| compound | system | method | remark | result |
|---|---|---|---|---|
| free-standing (100) slab of tetragonal (P42/nmc) Hf<sub>0.5</sub>Zr<sub>0.5</sub>O<sub>2</sub> with 8 cation layers | indexed on a 3.6 × 3.6 × 5.2 Å cell, Hf and Zr in alternate planes, in-plane lattice relaxed, with areas as cut, bare | LDA on r2SCAN+rVV10 geometries | not checked against measurements; the film left that phase as it relaxed, and what it became depends on the search | slab energy in excess of the bulk crystal divided by the total area of both surfaces 1.027 J m-2; energy above the bulk monoclinic (P21/c) polymorph 381.8 meV per cation; abs. face-to-face vacuum-level offset 0.00 eV |
| freestanding (111)-oriented film of R3-phase HfO<sub>2</sub> (5 cation layers thick) | indexed on a 5.1 × 5.1 × 5.1 Å cell, 1×2 cell, with 1 × (O²⁻ added on the positive face and O²⁻ taken off on the negative face) per 88 Å² cell, faces named by its polarization as cut | r2SCAN on r2SCAN+rVV10 geometries | not checked against measurements; the film left that phase as it relaxed, and what it became depends on the search | slab energy in excess of the bulk crystal divided by the total area of both surfaces 0.931 J m-2; energy above the bulk monoclinic (P21/c) polymorph 459.6 meV per cation; vacuum level step across the film (positive-polarization side minus negative-polarization side) 0.02 eV |
| Pca2_1 ZrO<sub>2</sub> (001) slab in vacuum (5 cation layers) | polar axis c, bare, faces named by its polarization as cut | LDA on r2SCAN+rVV10 geometries | not checked against measurements; the film left that phase as it relaxed, and what it became depends on the search | slab energy in excess of the bulk crystal divided by the total area of both surfaces 2.020 J m-2; energy above the bulk monoclinic (P21/c) polymorph 713.3 meV per cation; vacuum level step across the film (positive-polarization side minus negative-polarization side) -0.21 eV |